Calculations on an Al_In^0 center (site 2 of 3) in In3Ga4AlSb8 (No. 8) (48-atom simulation cell, with respect to the elemental phases) with HSE06 (remark: doubtful: it includes the strain energy of another functional's geometry) yield a defect formation energy of -0.23 eV.

Calculations on a Se_Hf^0 center in HfZrS2Se2 (No. 11) (24-atom simulation cell, with respect to the elemental phases) with LDA (remark: doubtful: it includes the strain energy of another functional's geometry) yield a defect formation energy of 5.18 eV.

With HSE06, we obtain for a Sb_Ag^0 center in Fr3K2AgSb2 (No. 166) (32-atom simulation cell, with respect to the elemental phases) (remark: doubtful: it includes the strain energy of another functional's geometry) a defect formation energy of 1.03 eV.

With PBEsol, we obtain for a V_Bi^0 center in Ca2BiI (No. 166) (28-atom simulation cell, with respect to the elemental phases) (remark: doubtful) a defect formation energy of 3.00 eV.

With optB88-vdW, we obtain for a neutral Tl-on-Al antisite in NaTl2AlF6 (Fm-3m) (40-atom cell, from the pure elements) (remark: doubtful: it includes the strain energy of another functional's geometry) a defect formation energy of 8.25 eV.

Calculations on a H_i^0 center in Mg3Au2Zn2 (No. 65) (28-atom simulation cell, with respect to the elemental phases) with r²SCAN+D4 yield a defect formation energy of 0.50 eV.

With r²SCAN, we obtain for a V_S^0 center in Zr2CuS4 (No. 141) (28-atom simulation cell, with respect to the elemental phases) a defect formation energy of 4.59 eV.

Calculations on a V_Ga^0 center in In3Ga2AlAs6 (No. 25) (24-atom simulation cell, with respect to the elemental phases) with LDA (remark: doubtful: it includes the strain energy of another functional's geometry) yield a defect formation energy of 3.38 eV.

Calculations on a Rh_Au^0 center (14-fold site) in Ca4RhAu3 (No. 166) (32-atom simulation cell, with respect to the elemental phases) with HSE06 (remark: doubtful: it includes the strain energy of another functional's geometry) yield a defect formation energy of 0.45 eV.

With PBEsol, we obtain for a neutral N vacancy (site 1 of 3) in HfNb5C3N3 (P3m1) (48-atom cell, from the pure elements) a defect formation energy of 3.02 eV.

Calculations on a H_i^0 center in NbTi2C3 (No. 164) (24-atom simulation cell, with respect to the elemental phases) with HSE06 (remark: doubtful: it includes the strain energy of another functional's geometry) yield a defect formation energy of 1.14 eV.

Calculations on a Co_Ni^0 center (next to 4 Cu and 8 Ni) in CoNiCu (No. 99) (54-atom simulation cell, with respect to the elemental phases) with BEEF-vdW (remark: doubtful: it includes the strain energy of another functional's geometry) yield a defect formation energy of 0.22 eV.

With MS-B86bl, we obtain for a Hf_Mg^0 center (13-fold site) in Mg2Hf2Pt3 (No. 160) (28-atom simulation cell, with respect to the elemental phases) (remark: doubtful: it includes the strain energy of another functional's geometry) a defect formation energy of 0.53 eV.

Calculations on a neutral Si vacancy (site 3 of 11) in Sn2GeSi11 (Cm) (42-atom cell, from the pure elements) with optPBE-vdW (remark: doubtful: it includes the strain energy of another functional's geometry) yield a defect formation energy of 0.95 eV.

Calculations on a V_Si^0 center (site 7 of 8) in SnSi8C (No. 1) (30-atom simulation cell, with respect to the elemental phases) with r²SCAN yield a defect formation energy of 3.43 eV.

With r²SCAN, we obtain for an I_Tl^0 center in a sheet of LaTlI (24-atom simulation cell, with respect to the elemental phases) (remark: doubtful) a defect formation energy of 0.74 eV.

With BEEF-vdW, we obtain for a neutral Br interstitial in Tl2InBiBr6 (R3) (30-atom cell, from the pure elements) (remark: doubtful: it includes the strain energy of another functional's geometry) a defect formation energy of -0.44 eV.

Calculations on a Mg_Hg^0 center (next to 3 S and 1 Se) in MgHg3S3Se (No. 160) (32-atom simulation cell, with respect to the elemental phases) with HSE06 (remark: doubtful: it includes the strain energy of another functional's geometry) yield a defect formation energy of -2.47 eV.

With r²SCAN+SOC, we obtain for an Au_Mg^0 center in Mg2Au3Ag4 (No. 12) (36-atom simulation cell, with respect to the elemental phases) (remark: doubtful: it includes the strain energy of another functional's geometry) a defect formation energy of 0.94 eV.

With PBEsol, we obtain for a Mg_i^0 center in MgNi2O5 (No. 20) (32-atom simulation cell, with respect to the elemental phases) a defect formation energy of -4.05 eV.

Calculations on a V_Ga^0 center (next to 1 Ga and 3 Se) in ordered GaSe0.5S0.5 (No. 166) (32-atom simulation cell, with respect to the elemental phases) with LDA (remark: doubtful: it includes the strain energy of another functional's geometry) yield a defect formation energy of 2.47 eV.

Calculations on a V_Mn^0 center in HfMnPd6 (No. 123) (32-atom simulation cell, with respect to the elemental phases) with PBEsol yield a defect formation energy of 2.18 eV.

With r²SCAN, we obtain for a neutral Si-on-Hf antisite (site 3 of 4) in HfSiC2 (P3m1) (48-atom cell, from the pure elements) a defect formation energy of 0.72 eV.

Calculations on a H_i^0 center in ordered Cd0.25Zn0.75Te (No. 115) (32-atom simulation cell, with respect to the elemental phases) with r²SCAN+D3(BJ)-ATM+SOC (remark: doubtful: it includes the strain energy of another functional's geometry) yield a defect formation energy of 1.98 eV.